Calculated properties

r2SCAN+rVV10 run on W vacancy near the interface of hexagonal BN on monolayer WSe2, depth 3.2 Å in the WSe2 monolayer from interface 2, 6 Se neighbours (remark: one site in one model; one charge is only metastable; includes a wider rearrangement of the stack; the carrier is trapped on other atoms nearby; not converged with the cell's size; the same calculation in HSE06 missed its lab check) finished: transition level above valence band of monolayer WSe2 (-2/-3) = 1.72 eV
HISS run on O vacancy near the interface between amorphous Al2O3 and monolayer WSe2, Al2O3 on top, d = 1.7 Å from interface 1 into a-Al2O3, local coordination 3 × Al (remark: one site in one model; one charge is only metastable; the same calculation in HSE06 missed its lab check) finished: transition level above valence band of monolayer WSe2 (+1/0) = -0.06 eV